compound, symmetry, method, m_e* in the ab plane [m0], m_e* along c [m0]
Na2CdTeS, P3m1, r2SCAN+rVV10, 0.15, 0.24